First-principles data

We ran r2SCAN meta-GGA on TeSeO6 [R-3] (-1.2% uniaxial strain along [0001]) and found that its energy relative to the unstrained structure is 1.230 meV/atom and its uniaxial stress (tension positive) is -3.104 GPa.

We ran HSE06 hybrid DFT on AgCu2I4 [P-42m, tetragonal] ((001) in-plane biaxial strain of -2.4%) and found that its energy relative to the unstrained structure is 1.789 meV/atom and its mean in-plane stress (negative in compression) is -0.354 GPa.

We ran BLYP+D3(BJ)-ATM on cadmium diarsenide [I4_122, tetragonal] ((110) in-plane biaxial strain of -4.5%) and found that its energy relative to the unstrained structure is 36.69 meV/atom and its mean in-plane stress (negative in compression) is -5.616 GPa.

When PbCdSn2Sb4 [I-4, tetragonal] ((001) in-plane biaxial strain of +0.8%) is calculated with PET-OMat-S (machine-learned potential), the energy relative to the unstrained structure is 0.450 meV/atom and the mean in-plane stress (negative in compression) is 0.215 GPa.